compound, symmetry, case, method, cell volume per atom [Å3/atom]
CH5NO2, "Pc, #7", 4 GPa, r2SCAN+D3(BJ), 7.2
CuGaC4N4, P-43m, -, DFT (PBEsol), 19.5
HgHfF6, "Fm-3m, #225", -, DFT (PBEsol), 19.7
SrCa2P2, "P-3m1, #164", -, HSE06 hybrid DFT, 28.7
Ta3V2W, "Cmmm, #65", -, PET-MAD-S 1.6 (machine-learned potential), 16.3
SnHg5Se5Te, P3m1, -, DFT (PBEsol), 24.0
MgZnSi2O6, "I222, #23", -, r2SCAN meta-GGA, 14.0
Ti10CdIn, C2/m, -, PET-OMat-S (machine-learned potential), 17.9